First-principles data

an O vacancy near the interface of HfSiO4 on Si(001), 7.1 Å into the amorphous HfSiO4 from interface 1, the upper (001) face of Si against HfSiO4, at a site bonded to 2 Hf + 1 Si, Fermi level at the VBM of Si, against O2 molecules
functional: HISS
remark: one site in one model; a nearby site is lower; a lower state of another sort isn't counted; not converged with the cell's size; a lower structure may be missing; not checked against measurements
formation energy (charge +2): 4.10 eV

Al(CH3)3F adsorbed on Al-terminated D023-ZrAl3(110)
functional: r2SCAN+rVV10//rev-vdW-DF2
remark: the same calculation in rev-vdW-DF2 missed its lab check
formation energy (against Al(s), CH4(g), HF(g) and H2(g)): -0.94 eV

oxygen interstitial defect in a-In-Zn-O, In/Zn = 1/2, at a site where it rests at charge 0 as a peroxide ion, with O bonded to Zn at 1.97 Å, Zn at 2.08 Å, and O bonded to In at 2.13 Å, In at 2.23 Å, Zn at 2.42 Å, Fermi level at the conduction band minimum, against ½O2
functional: DD-PBE0
remark: a learned potential made the glass; not checked against measurements, and a related check on crystals missed; one site in one model; includes a lasting rearrangement of the glass
formation energy (charge -2): -0.60 eV

Mo_Si near the a-SiO2/monolayer MoS2 interface, 6.9 Å into the amorphous SiO2 from interface 2, at a site bonded to 4 O, Fermi level at the VBM of monolayer MoS2, against bcc Mo and Si
functional: HISS
remark: one site in one model; a hybrid's energy for a metal is a doubtful reference; not checked against measurements
formation energy (charge +1): 4.33 eV
formation energy (charge 0): 4.67 eV

interstitial H near the Si3N4/GaN interfaces on both polar faces, 5.0 Å into a-Si3N4, interface 1 = Ga-face (0001) GaN in contact with Si3N4, 1 N bonding in the +1 charge state, 1 Si bonding in the -1 charge state, Fermi energy at the GaN VBM, H2 molecules as reference
functional: HISS
remark: one site in one model; not checked against measurements
formation energy (charge 0): 2.14 eV
formation energy (charge -1): 3.91 eV

oxygen interstitial near the heterointerface of an amorphous HfO2 film on amorphous InGa3Zn2O8, 0.3 Å into the amorphous InGa3Zn2O8 from interface 1, bonded to 1 O + 2 Zn at charge +1, bonded to 2 Hf + 2 Zn at charge -2, Fermi level at the VBM of amorphous InGa3Zn2O8, against O2 molecules
functional: HSE
remark: one site in one model; not converged with the cell's size; not checked against measurements
formation energy (charge +1): -1.02 eV

substitutional In on the As site near the In-terminated InAs(001) surface covered with HfO2, 1.1 Å into the InAs from interface 2, the lower cation-terminated (001) face of InAs against HfO2, at a site bonded to 4 In, Fermi level at the VBM of InAs, against tetragonal In and grey As
functional: r²SCAN
remark: one site in one model; not checked against measurements
formation energy (charge 0): 1.78 eV
formation energy (charge -1): 2.26 eV
formation energy (charge -2): 2.84 eV

incoming O atom adsorbed on Ir(211) with 9.1 CO per nm² already on the surface, periodic surface cell of 1.09 square nanometres
functional: rev-vdW-DF2
remark: this method missed its lab check on clean surfaces
formation energy (against H2O(g) and H2(g)): 1.02 eV
change in adsorption energy from the clean surface (positive if weaker): 1.23 eV